ZrSnGe in Cmcm / DFT (r2SCAN) / volume: 22.5 Å³ per atom
ScRhB in P-62m / DFT (r2SCAN) / shear modulus: 113 GPa / Young's modulus: 283 GPa
HfTi3O5 in P-1 / r²SCAN+U / volume: 12.2 Å³ per atom
MnZrSe3 in P-31m / r²SCAN+rVV10 / volume: 22.9 Å³ per atom
hematite (Fe2O3) / hybrid DFT (HSE06) / mean altermagnetic splitting in HSE06: 0.089 eV
V6SbP in P4222 / DFT (r2SCAN) / formation energy: -0.29 eV per atom
ScNiAs in Pnma / r²SCAN+rVV10 / shear modulus: 78 GPa / Young's modulus: 199 GPa
ordered Rb0.5Li0.5CuCl2 in I222 / AFQMC on cohesion (against r²SCAN+rVV10) / correction by AFQMC to the cohesive energy: -0.07 eV per atom